Simulation summary

When gaseous W(NH2)3 (name: triamidotungsten) is calculated with binary-encounter-Bethe (BEB) theory on G0W0 levels//ωB97X-D3(BJ) (remark: not checked against measurements), the electron-impact ionisation rate coefficient for Maxwellian electrons at kT = 2 eV is 1.3e-15 m³/s, the electron-impact ionisation rate coefficient for Maxwellian electrons at kT = 3 eV is 7e-15 m³/s, the electron-impact ionisation rate coefficient for Maxwellian electrons at kT = 5 eV is 3.3e-14 m³/s and the electron-impact ionisation rate coefficient for Maxwellian electrons at kT = 10 eV is 1.3e-13 m³/s.

When gaseous PtCl2(CO)2 (name: dicarbonyldichloroplatinum) is calculated with binary-encounter-Bethe (BEB) theory on G0W0 levels//ωB97X-D3(BJ) (remark: not checked against measurements), the electron-impact ionisation rate coefficient for Maxwellian electrons at kT = 2 eV is 4.4e-16 m³/s, the electron-impact ionisation rate coefficient for Maxwellian electrons at kT = 3 eV is 3.7e-15 m³/s, the electron-impact ionisation rate coefficient for Maxwellian electrons at kT = 5 eV is 2.4e-14 m³/s and the electron-impact ionisation rate coefficient for Maxwellian electrons at kT = 10 eV is 1.3e-13 m³/s.

When gaseous Si(NCO) (name: (isocyanato)silicon) is calculated with binary-encounter-Bethe (BEB) theory on G0W0 levels//ωB97X-D3(BJ) (remark: not checked against measurements), the electron-impact ionisation rate coefficient for Maxwellian electrons at kT = 2 eV is 6e-16 m³/s, the electron-impact ionisation rate coefficient for Maxwellian electrons at kT = 3 eV is 3.2e-15 m³/s, the electron-impact ionisation rate coefficient for Maxwellian electrons at kT = 5 eV is 1.5e-14 m³/s and the electron-impact ionisation rate coefficient for Maxwellian electrons at kT = 10 eV is 6.5e-14 m³/s.

When gaseous GeHI (name: iodogermylene) is calculated with binary-encounter-Bethe (BEB) theory on G0W0 levels//ωB97X-D3(BJ) (remark: not checked against measurements), the electron-impact ionisation rate coefficient for Maxwellian electrons at kT = 2 eV is 6.8e-16 m³/s, the electron-impact ionisation rate coefficient for Maxwellian electrons at kT = 3 eV is 4.6e-15 m³/s, the electron-impact ionisation rate coefficient for Maxwellian electrons at kT = 5 eV is 2.4e-14 m³/s and the electron-impact ionisation rate coefficient for Maxwellian electrons at kT = 10 eV is 9.9e-14 m³/s.

When gaseous hfac (name: the neutral radical of the hexafluoroacetylacetonato ligand) is calculated with binary-encounter-Bethe (BEB) theory on Hartree-Fock orbitals with an ωB97M-V threshold (remark: not checked against measurements), the electron-impact ionisation rate coefficient for Maxwellian electrons at kT = 2 eV is 3.9e-17 m³/s and the electron-impact ionisation rate coefficient for Maxwellian electrons at kT = 3 eV is 5.4e-16 m³/s.

We ran binary-encounter-Bethe (BEB) theory on G0W0 levels//ωB97X-D3(BJ) on gaseous Co(SiCl3) (name: (trichlorosilyl)cobalt) (remark: not checked against measurements) and found that its electron-impact ionisation rate coefficient for Maxwellian electrons at kT = 2 eV is 6e-16 m³/s, its electron-impact ionisation rate coefficient for Maxwellian electrons at kT = 3 eV is 4.7e-15 m³/s, its electron-impact ionisation rate coefficient for Maxwellian electrons at kT = 5 eV is 2.9e-14 m³/s and its electron-impact ionisation rate coefficient for Maxwellian electrons at kT = 10 eV is 1.4e-13 m³/s.

We ran binary-encounter-Bethe (BEB) theory on G0W0 levels//ωB97X-D3(BJ) on gaseous BMe2(NSi2H6) (name: (disilylamino)dimethylborane) (remark: not checked against measurements) and found that its electron-impact ionisation rate coefficient for Maxwellian electrons at kT = 2 eV is 3.3e-16 m³/s, its electron-impact ionisation rate coefficient for Maxwellian electrons at kT = 3 eV is 3.3e-15 m³/s, its electron-impact ionisation rate coefficient for Maxwellian electrons at kT = 5 eV is 2.4e-14 m³/s and its electron-impact ionisation rate coefficient for Maxwellian electrons at kT = 10 eV is 1.3e-13 m³/s.

We ran binary-encounter-Bethe (BEB) theory on Hartree-Fock orbitals with an ωB97M-V threshold on gaseous RhOF2 (name: difluorooxorhodium) (remark: not checked against measurements) and found that its electron-impact ionisation rate coefficient for Maxwellian electrons at kT = 2 eV is 2.6e-17 m³/s and its electron-impact ionisation rate coefficient for Maxwellian electrons at kT = 3 eV is 3.6e-16 m³/s.

When gaseous Ga(OEt)3 (name: triethoxogallium) is calculated with binary-encounter-Bethe (BEB) theory on G0W0 levels//ωB97X-D3(BJ) (remark: not checked against measurements), the electron-impact ionisation rate coefficient for Maxwellian electrons at kT = 2 eV is 4.2e-16 m³/s, the electron-impact ionisation rate coefficient for Maxwellian electrons at kT = 3 eV is 3.9e-15 m³/s, the electron-impact ionisation rate coefficient for Maxwellian electrons at kT = 5 eV is 2.8e-14 m³/s and the electron-impact ionisation rate coefficient for Maxwellian electrons at kT = 10 eV is 1.6e-13 m³/s.

When gaseous HfCp2(NH2) (name: amidobis(cyclopentadienyl)hafnium) is calculated with binary-encounter-Bethe (BEB) theory on G0W0 levels//ωB97X-D3(BJ) (remark: not checked against measurements), the electron-impact ionisation rate coefficient for Maxwellian electrons at kT = 2 eV is 3.4e-15 m³/s, the electron-impact ionisation rate coefficient for Maxwellian electrons at kT = 3 eV is 1.5e-14 m³/s, the electron-impact ionisation rate coefficient for Maxwellian electrons at kT = 5 eV is 6.7e-14 m³/s and the electron-impact ionisation rate coefficient for Maxwellian electrons at kT = 10 eV is 2.8e-13 m³/s.